First-principles data

formula & symmetry & system & functional & remark & result & observed \\
\hline
monoclinic NaLiZnCl$_4$ & Pc & - & r2SCAN+rVV10 & without LO-TO splitting & highest optical phonon frequency at Γ 393 cm^-1 & - \\
orthorhombic Na$_2$Li$_2$AgCl$_5$ & Immm & - & r2SCAN+rVV10 & - & magnetization M 0.00 μB per atom & - \\
orthorhombic BaCN$_2$ & Pnnm & - & r²SCAN & - & formation energy from the elements -0.94 eV/atom & BaCN2 (phase not stated): formation enthalpy -63.6 kcal/mol, or -0.689 eV/atom (298 K) \\
cubic Li$_2$AgBi & F$\bar{4}$3m & - & HSE & - & volumetric mass density 7.01 g/cm^3; energy relative to competing phases -10 meV/atom & - \\
half-Heusler MgCuSb & - & - & HSE & - & formation energy from the elements -0.37 eV/atom & - \\
CuGaGeSiAs4 & I-4 & - & r²SCAN & - & volumetric mass density 5.14 g/cm^3; cohesive energy 3.53 eV/atom & - \\
tetragonal ZrAl$_2$Si & I4/mmm & - & isotropic Eliashberg theory in PBEsol & - & isotropic Migdal–Eliashberg critical temperature 2.6 K & - \\
orthorhombic CsAc$_2$CuSe$_3$S & Cmcm & element: Cu & PBEsol, harmonic & - & lowest Γ-point optical phonon frequency (PBEsol, negative if imaginary) 32 cm^-1; PBEsol maximum zone-center phonon frequency without the nonanalytic term 310 cm^-1; PBEsol frequency of the softest cell-doubling mode (negative values denote imaginary modes) 19 cm^-1; largest imaginary phonon frequency from PBEsol (shown as negative, 0 if none) 0 cm^-1; highest phonon frequency calculated with PBEsol 314 cm^-1; average phonon frequency (PBEsol) 113 cm^-1 & - \\
LiScMg2Si2 & P-4m2 & - & r2SCAN+rVV10 & - & low-frequency dielectric constant 18.6 & - \\
tetragonal YOCl & P4/nmm & - & r²SCAN & - & effective mass of electrons 0.54 m0 & - \\
tetragonal Ta$_3$O$_7$ & I$\bar{4}$m2 & - & r2SCAN+rVV10 & - & magnetization M 0.00 μB per atom & - \\
K3NaCl4 & Pm-3m & - & r2SCAN, of the electrons alone, at long wavelengths & - & refractive index n 1.510; optical anisotropy Δn 0.000 & - \\
cubic Sr$_3$ThN$_3$H & Pm$\bar{3}$m & - & HSE & - & formation energy from the elements -0.92 eV/atom & - \\
CsPb(CO3)F & P-6m2 & - & r²SCAN & - & volumetric mass density 5.50 g/cm^3; energy relative to competing phases -22 meV/atom; cohesive energy 4.86 eV/atom & - \\
tetragonal Nb$_4$CoBe & P4/mcc & - & anisotropic Eliashberg theory in r2SCAN & - & superconducting transition temperature from anisotropic Eliashberg theory with the r2SCAN functional 11.6 K & - \\
rhombohedral Nb$_2$CS$_2$ & R$\bar{3}$m & - & r2SCAN+rVV10 & - & volumetric mass density 5.47 g/cm^3; cohesive energy 6.50 eV/atom; total density of states (TDOS) at E$_F$ 0.157 per eV per atom & - \\
rhombohedral Ti$_3$InH & R$\bar{3}$m & - & r²SCAN & - & volumetric mass density 5.94 g/cm^3; cohesive energy 4.05 eV/atom; total density of states (TDOS) at E$_F$ 0.704 per eV per atom & - \\
tetragonal Zr$_3$Te$_2$ & I4/mmm & - & r2SCAN+rVV10 & - & volumetric mass density 6.86 g/cm^3; energy relative to competing phases 43 meV/atom; cohesive energy 5.44 eV/atom; total density of states (TDOS) at E$_F$ 0.37 per eV per atom & - \\
tetragonal Y$_2$MgTe$_2$ & P4/nmm & wavelength: 633, thickness: 10 & PBEsol, for the best-conducting or the mean polarisation & - & lowest plasmon energy for the most conductive or the average polarisation 15.38 eV & - \\
trigonal Pb$_3$SnS$_3$I$_2$ & P3m1 & - & r2SCAN+rVV10 & - & volumetric mass density 6.62 g/cm^3; energy relative to competing phases 42 meV/atom; cohesive energy 3.39 eV/atom & - \\
triclinic KVMoO$_6$ & P$\bar{1}$ & - & r²SCAN & - & atomic volume 14.5 Å³ per atom & - \\
HgAl2O4 & Fd-3m & - & r2SCAN+rVV10 & - & formation energy from the elements -2.43 eV/atom & - \\
tetragonal LiLaSe2 & #141 & - & r2SCAN+rVV10 & without LO-TO splitting & highest optical phonon frequency at Γ 170 cm^-1 & - \\
OsSeS & P213 & - & r²SCAN & - & magnetization M 0.00 μB per atom & - \\